DFT results

[PW91] bcc Li, I-43d before relaxation: incompressibility = 14 GPa [experiment: bulk modulus 11.5 GPa (compressibility)]
[GGA-PBE] zinc-blende InSb in F-43m: incompressibility = 37 GPa [experiment: bulk modulus 46.2 GPa]
[SevenNet-l3i5 (machine-learned potential)] MnFe2Pd4Ni5 in Pmm2: incompressibility = 192 GPa
[PET-OMat-S (machine-learned potential)] rhombohedral FeNi4S8 in No. 166: incompressibility = 60 GPa
[GGA-PBE] cubic RhAl in No. 221, lattice fixed to that of NiAl: incompressibility = 314 GPa
[Stillinger-Weber (force field)] trigonal Hg4Se3Te in No. 156, lattice fixed to that of Cd4Se3Te: incompressibility = 49 GPa
[GGA-PBEsol] orthorhombic LiTaO3 in No. 63: incompressibility = 74 GPa [experiment: LiTaO3 (R3c): bulk modulus 124.6 GPa (single crystal, 298 K, constant E, Reuss value from measured single-crystal elastic constants)]
[MACE-MPA-0 (machine-learned potential)] cubic Cs2TaNbO6 in No. 225: incompressibility = 166 GPa
[MACE-MPA-0 (machine-learned potential)] spinel ZnSc2O4: incompressibility = 158 GPa
[PET-OMat-S (machine-learned potential)] orthorhombic MnFe3Co2Ni2 in No. 69: incompressibility = 167 GPa
[GGA-PBE] GeSi9 in I-4: incompressibility = 86 GPa
[MACE-MPA-0 (machine-learned potential)] LiHZnP2O7 in P-1: incompressibility = 60 GPa
[GGA-PBEsol] tetragonal LaScPb in No. 139: incompressibility = 57 GPa
[GGA-PBE] rhombohedral LaBiGa2O6 in No. 146: incompressibility = 127 GPa
[GGA-PBEsol] cubic Cd3ZnTe4 in No. 215: incompressibility = 44 GPa
[GGA-PBE] zinc-blende GaP in No. 216: incompressibility = 79 GPa [experiment: bulk modulus 87.4 GPa (zincblende, EXAFS)]